Simulation summary

Within r²SCAN, Sr2Cu2ZrS5 (space group C2/m) is found to have a ΔHf of -1.6 eV per atom.
mercury(II) metavanadate (space group Pbcn) was studied in r²SCAN, where its shear modulus equals 36 GPa and its tensile modulus equals 98 GPa.
barium copper oxide (BaCu4O4) (space group P4/nbm) was studied in r²SCAN (remark: the magnetic order is undecided), where its maximum on-site magnetic moment equals 0.37 μB, its saturation magnetic polarisation Js equals 0.18 T, its abs(P(EF)) equals 95 % and its energy of the lowest non-ferromagnetic order relative to the ferromagnetic state equals 0.0 meV per magnetic atom.
The (132) surface plane of scandium iridium oxide (Sc3IrO) (space group Cmcm) was studied in r2SCAN+rVV10, where its γ_surf equals 1.6 J/m².